DFT results

HSE06+SOC predicts that p-type carriers in AsPO5 (C2/c, monoclinic) has a Seebeck coefficient at 300 K (doping 1e+18 per cm³) of 682 μV/K, a Seebeck coefficient at 300 K (doping 1e+19 per cm³) of 485 μV/K, a Seebeck coefficient at 300 K (doping 1e+20 per cm³) of 294 μV/K and a Seebeck coefficient at 300 K (doping 1e+21 per cm³) of 146 μV/K.
r2SCAN+SOC gives mobile electrons in BaSn2 (P-3m1, trigonal) (remark: The undoped crystal's own electrons and holes change the coefficient by 10 μV/K or more up to 10²⁰ per cm³ at 300 K, up to 10²⁰ at 600 K and up to 10²⁰ at 900 K, and the second set's often at heavier doping and lower temperature too. Those values, of which some even have their sign reversed, hang on the overlap, and on giving electrons and holes the same relaxation time. r2SCAN can close a real gap. HSE06 gives these bands no gap) a Seebeck coefficient at 300 K (doping 1e+18 per cm³) of 56 μV/K, a Seebeck coefficient at 300 K (doping 1e+19 per cm³) of 20 μV/K, a Seebeck coefficient at 300 K (doping 1e+20 per cm³) of -116 μV/K and a Seebeck coefficient at 300 K (doping 1e+21 per cm³) of -41 μV/K.
HSE06+SOC predicts that holes in C4H8Cl2GeO2 (C2/c) has a Seebeck coefficient at 300 K (doping 1e+18 per cm³) of 683 μV/K, a Seebeck coefficient at 300 K (doping 1e+19 per cm³) of 485 μV/K, a Seebeck coefficient at 300 K (doping 1e+20 per cm³) of 290 μV/K and a Seebeck coefficient at 300 K (doping 1e+21 per cm³) of 117 μV/K.
r2SCAN+SOC predicts that p-type carriers in K6Si2O7 (P21/c, monoclinic) (remark: The holes are so heavy that they may hop rather than move in bands, which the calculation assumes) has a Seebeck coefficient at 300 K (doping 1e+18 per cm³) of 756 μV/K, a Seebeck coefficient at 300 K (doping 1e+19 per cm³) of 557 μV/K, a Seebeck coefficient at 300 K (doping 1e+20 per cm³) of 359 μV/K and a Seebeck coefficient at 300 K (doping 1e+21 per cm³) of 159 μV/K.